Li18SbAs5 (P-62m, No. 189) / PBEsol / volume: 16.6 Å³/atom